Computed values

crystal & symmetry & functional & energy of formation [eV/atom] \\
\hline
InZr2AsS2 & P-3m1 & DFT-r2SCAN & -1.3 \\